| compound | space group | case | method | result |
|---|---|---|---|---|
| Sn<sub>6</sub>Se<sub>5</sub> | C2/m | (1 0 -1) surface plane | r2SCAN+rVV10 | work function 4.03 eV |
| Ni<sub>13</sub>Zn<sub>3</sub> | Amm2 | - | r²SCAN | maximum local moment m<sub>max</sub> 0.78 μB; saturation magnetic polarisation J<sub>s</sub> 0.48 T; absolute spin polarisation at the Fermi level 67 %; E(lowest non-FM order) − E(FM) 49 meV per magnetic atom |